| compound | space group | theory | result |
|---|---|---|---|
| Ga2Rh3Ti | Cmmm, orthorhombic | PBEsol | density 9.99 g/cm³; states at Fermi level 0.29 per eV per atom |
| CsSbSe3 | Immm | r2SCAN+rVV10 | density 4.66 g/cm³; energy above competing phases 92 meV/atom; cohesive energy 2.94 eV/atom |
| Mg5CsH11 | P21, monoclinic | r2SCAN+rVV10 | density 2.12 g/cm³; energy above competing phases 38 meV/atom; cohesive energy 2.36 eV/atom |
| ZrSrBaO4 | P-421m, tetragonal | r2SCAN | density 5.56 g/cm³; energy above competing phases 31 meV/atom; cohesive energy 6.36 eV/atom |